First-principles data

compound; system; functional; remark; result
neutral Mg atom interacting with a neutral Ru atom in vacuum; energies in the center-of-mass system, classical scattering by the repulsive branch of the lowest state identified; scalar-relativistic ωB97M-V; not checked against measurements; "cross section for momentum transfer at an energy of 100 eV 3.52 Å²; cross section for momentum transfer at an energy of 300 eV 2.09 Å²; cross section for momentum transfer at an energy of 1000 eV 1.02 Å²; cross section for momentum transfer at an energy of 3000 eV 0.487 Å²"
neutral As atom interacting with a neutral Y atom in vacuum; energies in the center-of-mass system, classical scattering by the repulsive branch of the lowest state identified; scalar-relativistic MP2; "not checked against measurements; less sure, as one determinant describes the pair poorly"; "cross section for momentum transfer at an energy of 100 eV 4.57 Å²; cross section for momentum transfer at an energy of 300 eV 2.77 Å²; cross section for momentum transfer at an energy of 1000 eV 1.47 Å²; cross section for momentum transfer at an energy of 3000 eV 0.781 Å²"
neutral Mg atom interacting with a neutral Ge atom in vacuum; energies in the center-of-mass system, classical scattering by the repulsive branch of the lowest state identified; scalar-relativistic PBE0; not checked against measurements; "cross section for momentum transfer at an energy of 100 eV 3.02 Å²; cross section for momentum transfer at an energy of 300 eV 1.76 Å²; cross section for momentum transfer at an energy of 1000 eV 0.862 Å²; cross section for momentum transfer at an energy of 3000 eV 0.394 Å²"
neutral Sc atom interacting with a neutral Hf atom in vacuum; energies in the center-of-mass system, classical scattering by the repulsive branch of the lowest state identified; scalar-relativistic LDA; not checked against measurements; "cross section for momentum transfer at an energy of 100 eV 4.06 Å²; cross section for momentum transfer at an energy of 300 eV 2.57 Å²; cross section for momentum transfer at an energy of 1000 eV 1.44 Å²; cross section for momentum transfer at an energy of 3000 eV 0.760 Å²"
neutral Pd atom interacting with a neutral Tl atom in vacuum; energies in the center-of-mass system, classical scattering by the repulsive branch of the lowest state identified; scalar-relativistic r2SCAN; not checked against measurements; "cross section for momentum transfer at an energy of 100 eV 5.70 Å²; cross section for momentum transfer at an energy of 300 eV 3.73 Å²; cross section for momentum transfer at an energy of 1000 eV 2.15 Å²; cross section for momentum transfer at an energy of 3000 eV 1.21 Å²"
neutral Si atom interacting with a neutral Tl atom in vacuum; energies in the center-of-mass system, classical scattering by the repulsive branch of the lowest state identified; scalar-relativistic CCSD(T); not checked against measurements; "cross section for momentum transfer at an energy of 100 eV 4.19 Å²; cross section for momentum transfer at an energy of 300 eV 2.60 Å²; cross section for momentum transfer at an energy of 1000 eV 1.38 Å²"
an isolated pair of neutral Fe and Rh atoms; lowest electronic state found, classical scattering by the repulsive part of the potential, by centre-of-mass energy; scalar-relativistic CCSD(T); "not checked against measurements; less sure, as one determinant describes the pair poorly"; "cross section for momentum transfer at an energy of 100 eV 3.68 Å²; cross section for momentum transfer at an energy of 300 eV 2.39 Å²; cross section for momentum transfer at an energy of 1000 eV 1.37 Å²; cross section for momentum transfer at an energy of 3000 eV 0.738 Å²"
an isolated pair of neutral Cs and Au atoms; lowest electronic state found, classical scattering by the repulsive part of the potential, by centre-of-mass energy; scalar-relativistic MP2; "not checked against measurements; less sure, as one determinant describes the pair poorly"; "cross section for momentum transfer at an energy of 1000 eV 2.32 Å²; cross section for momentum transfer at an energy of 3000 eV 1.29 Å²"
neutral N atom interacting with a neutral Mo atom in vacuum; energies in the center-of-mass system, classical scattering by the repulsive branch of the lowest state identified; scalar-relativistic PBE0; not checked against measurements; "cross section for momentum transfer at an energy of 100 eV 2.43 Å²; cross section for momentum transfer at an energy of 300 eV 1.52 Å²; cross section for momentum transfer at an energy of 1000 eV 0.740 Å²; cross section for momentum transfer at an energy of 3000 eV 0.329 Å²"
an isolated pair of neutral Ni and Re atoms; lowest electronic state found, classical scattering by the repulsive part of the potential, by centre-of-mass energy; scalar-relativistic CCSD(T); "not checked against measurements; less sure, as one determinant describes the pair poorly"; cross section for momentum transfer at an energy of 100 eV 4.07 Å²
neutral Zr atom interacting with a neutral Ba atom in vacuum; energies in the center-of-mass system, classical scattering by the repulsive branch of the lowest state identified; scalar-relativistic PBE0; not checked against measurements; "cross section for momentum transfer at an energy of 100 eV 5.76 Å²; cross section for momentum transfer at an energy of 300 eV 3.61 Å²; cross section for momentum transfer at an energy of 1000 eV 1.94 Å²; cross section for momentum transfer at an energy of 3000 eV 1.04 Å²"
an isolated pair of neutral O and Hf atoms; lowest electronic state found, classical scattering by the repulsive part of the potential, by centre-of-mass energy; scalar-relativistic r2SCAN; not checked against measurements; "cross section for momentum transfer at an energy of 100 eV 2.69 Å²; cross section for momentum transfer at an energy of 300 eV 1.70 Å²; cross section for momentum transfer at an energy of 1000 eV 0.900 Å²; cross section for momentum transfer at an energy of 3000 eV 0.438 Å²"
an isolated pair of neutral Kr and Sb atoms; lowest electronic state found, classical scattering by the repulsive part of the potential, by centre-of-mass energy; scalar-relativistic CCSD(T); not checked against measurements; "cross section for momentum transfer at an energy of 100 eV 5.39 Å²; cross section for momentum transfer at an energy of 300 eV 3.29 Å²; cross section for momentum transfer at an energy of 1000 eV 1.81 Å²; cross section for momentum transfer at an energy of 3000 eV 0.945 Å²"
neutral B atom interacting with a neutral Sr atom in vacuum; energies in the center-of-mass system, classical scattering by the repulsive branch of the lowest state identified; scalar-relativistic LDA; not checked against measurements; "cross section for momentum transfer at an energy of 100 eV 2.48 Å²; cross section for momentum transfer at an energy of 300 eV 1.35 Å²; cross section for momentum transfer at an energy of 1000 eV 0.588 Å²; cross section for momentum transfer at an energy of 3000 eV 0.241 Å²"
neutral C atom interacting with a neutral I atom in vacuum; energies in the center-of-mass system, classical scattering by the repulsive branch of the lowest state identified; scalar-relativistic r2SCAN; not checked against measurements; "cross section for momentum transfer at an energy of 100 eV 3.08 Å²; cross section for momentum transfer at an energy of 300 eV 1.72 Å²; cross section for momentum transfer at an energy of 1000 eV 0.802 Å²; cross section for momentum transfer at an energy of 3000 eV 0.345 Å²"
neutral Tl atom interacting with a neutral Bi atom in vacuum; energies in the center-of-mass system, classical scattering by the repulsive branch of the lowest state identified; scalar-relativistic CCSD(T); not checked against measurements; "cross section for momentum transfer at an energy of 100 eV 6.34 Å²; cross section for momentum transfer at an energy of 300 eV 4.29 Å²"
neutral Nb atom interacting with a neutral Pd atom in vacuum; energies in the center-of-mass system, classical scattering by the repulsive branch of the lowest state identified; scalar-relativistic r2SCAN; not checked against measurements; "cross section for momentum transfer at an energy of 100 eV 4.57 Å²; cross section for momentum transfer at an energy of 300 eV 3.04 Å²; cross section for momentum transfer at an energy of 1000 eV 1.78 Å²; cross section for momentum transfer at an energy of 3000 eV 0.956 Å²"
neutral Mo atom interacting with a neutral Pb atom in vacuum; energies in the center-of-mass system, classical scattering by the repulsive branch of the lowest state identified; scalar-relativistic r2SCAN; not checked against measurements; "cross section for momentum transfer at an energy of 100 eV 5.78 Å²; cross section for momentum transfer at an energy of 300 eV 3.67 Å²; cross section for momentum transfer at an energy of 1000 eV 2.10 Å²; cross section for momentum transfer at an energy of 3000 eV 1.17 Å²"
neutral Mn atom interacting with a neutral Co atom in vacuum; energies in the center-of-mass system, classical scattering by the repulsive branch of the lowest state identified; scalar-relativistic LDA; not checked against measurements; "cross section for momentum transfer at an energy of 100 eV 2.90 Å²; cross section for momentum transfer at an energy of 300 eV 1.85 Å²; cross section for momentum transfer at an energy of 1000 eV 1.02 Å²; cross section for momentum transfer at an energy of 3000 eV 0.539 Å²"
neutral Ca atom interacting with a neutral As atom in vacuum; energies in the center-of-mass system, classical scattering by the repulsive branch of the lowest state identified; scalar-relativistic ωB97M-V; not checked against measurements; "cross section for momentum transfer at an energy of 100 eV 3.93 Å²; cross section for momentum transfer at an energy of 300 eV 2.31 Å²; cross section for momentum transfer at an energy of 1000 eV 1.12 Å²; cross section for momentum transfer at an energy of 3000 eV 0.557 Å²"
neutral K atom interacting with a neutral As atom in vacuum; energies in the center-of-mass system, classical scattering by the repulsive branch of the lowest state identified; scalar-relativistic MP2; not checked against measurements; "cross section for momentum transfer at an energy of 100 eV 3.90 Å²; cross section for momentum transfer at an energy of 300 eV 2.28 Å²; cross section for momentum transfer at an energy of 1000 eV 1.11 Å²"
neutral Zn atom interacting with a neutral Br atom in vacuum; energies in the center-of-mass system, classical scattering by the repulsive branch of the lowest state identified; scalar-relativistic ωB97M-V; not checked against measurements; "cross section for momentum transfer at an energy of 100 eV 3.81 Å²; cross section for momentum transfer at an energy of 300 eV 2.39 Å²; cross section for momentum transfer at an energy of 1000 eV 1.35 Å²; cross section for momentum transfer at an energy of 3000 eV 0.694 Å²"
neutral Si atom interacting with a neutral Fe atom in vacuum; energies in the center-of-mass system, classical scattering by the repulsive branch of the lowest state identified; scalar-relativistic CCSD(T); "not checked against measurements; a point of its curve is missing"; "cross section for momentum transfer at an energy of 100 eV 2.88 Å²; cross section for momentum transfer at an energy of 300 eV 1.74 Å²; cross section for momentum transfer at an energy of 1000 eV 0.841 Å²; cross section for momentum transfer at an energy of 3000 eV 0.383 Å²"
neutral Se atom interacting with a neutral In atom in vacuum; energies in the center-of-mass system, classical scattering by the repulsive branch of the lowest state identified; scalar-relativistic MP2; not checked against measurements; "cross section for momentum transfer at an energy of 100 eV 4.66 Å²; cross section for momentum transfer at an energy of 300 eV 3.01 Å²; cross section for momentum transfer at an energy of 1000 eV 1.70 Å²; cross section for momentum transfer at an energy of 3000 eV 0.883 Å²"
neutral H atom interacting with a neutral He atom in vacuum; energies in the center-of-mass system, classical scattering by the repulsive branch of the lowest state identified; scalar-relativistic r2SCAN; not checked against measurements; "cross section for momentum transfer at an energy of 100 eV 0.119 Å²; cross section for momentum transfer at an energy of 300 eV 0.0329 Å²"
neutral C atom interacting with a neutral P atom in vacuum; energies in the center-of-mass system, classical scattering by the repulsive branch of the lowest state identified; scalar-relativistic PBE0; not checked against measurements; "cross section for momentum transfer at an energy of 100 eV 1.92 Å²; cross section for momentum transfer at an energy of 300 eV 0.951 Å²; cross section for momentum transfer at an energy of 1000 eV 0.391 Å²; cross section for momentum transfer at an energy of 3000 eV 0.145 Å²"
neutral Li atom interacting with a neutral Cl atom in vacuum; energies in the center-of-mass system, classical scattering by the repulsive branch of the lowest state identified; scalar-relativistic r2SCAN; not checked against measurements; "cross section for momentum transfer at an energy of 100 eV 1.49 Å²; cross section for momentum transfer at an energy of 300 eV 0.693 Å²; cross section for momentum transfer at an energy of 1000 eV 0.260 Å²; cross section for momentum transfer at an energy of 3000 eV 0.0815 Å²"
neutral Be atom interacting with a neutral Ir atom in vacuum; energies in the center-of-mass system, classical scattering by the repulsive branch of the lowest state identified; scalar-relativistic MP2; not checked against measurements; "cross section for momentum transfer at an energy of 100 eV 2.33 Å²; cross section for momentum transfer at an energy of 300 eV 1.34 Å²; cross section for momentum transfer at an energy of 1000 eV 0.634 Å²; cross section for momentum transfer at an energy of 3000 eV 0.282 Å²"
neutral K atom interacting with a neutral Ti atom in vacuum; energies in the center-of-mass system, classical scattering by the repulsive branch of the lowest state identified; scalar-relativistic PBE0; not checked against measurements; "cross section for momentum transfer at an energy of 100 eV 3.45 Å²; cross section for momentum transfer at an energy of 300 eV 1.96 Å²; cross section for momentum transfer at an energy of 1000 eV 0.956 Å²; cross section for momentum transfer at an energy of 3000 eV 0.433 Å²"
neutral Ga atom interacting with a neutral Te atom in vacuum; energies in the center-of-mass system, classical scattering by the repulsive branch of the lowest state identified; scalar-relativistic LDA; not checked against measurements; "cross section for momentum transfer at an energy of 100 eV 4.50 Å²; cross section for momentum transfer at an energy of 300 eV 2.90 Å²; cross section for momentum transfer at an energy of 1000 eV 1.63 Å²; cross section for momentum transfer at an energy of 3000 eV 0.855 Å²"
neutral Al atom interacting with a neutral Xe atom in vacuum; energies in the center-of-mass system, classical scattering by the repulsive branch of the lowest state identified; scalar-relativistic LDA; not checked against measurements; "cross section for momentum transfer at an energy of 100 eV 4.43 Å²; cross section for momentum transfer at an energy of 300 eV 2.47 Å²; cross section for momentum transfer at an energy of 1000 eV 1.23 Å²; cross section for momentum transfer at an energy of 3000 eV 0.579 Å²"
neutral B atom interacting with a neutral N atom in vacuum; energies in the center-of-mass system, classical scattering by the repulsive branch of the lowest state identified; scalar-relativistic MP2; "not checked against measurements; less sure, as one determinant describes the pair poorly"; "cross section for momentum transfer at an energy of 1000 eV 0.175 Å²; cross section for momentum transfer at an energy of 3000 eV 0.0550 Å²"